SiH3SiH2 adsorbed on Mo(110) was studied in optB88-vdW//rev-vdW-DF2 (remark: the same calculation in rev-vdW-DF2 missed its lab check), where its formation energy with SiH4(g) and H2(g) as reference states equals -2.10 eV. the N-for-O substitution in amorphous In-Zn oxide with 1 In to every 3 Zn (at an O site originally bonded to Zn at 1.95 Å, Zn at 1.99 Å, Zn at 2.04 Å, In at 2.08 Å, Fermi level at the conduction band minimum, against ½N2 and ½O2) was studied in HSE06 hybrid DFT (remark: a learned potential made the glass; not checked against measurements, and a related check on crystals missed; a single hole may be bound too weakly; one site in one model; may include the glass's own relaxation), where its formation energy in charge state 0 equals 4.77 eV.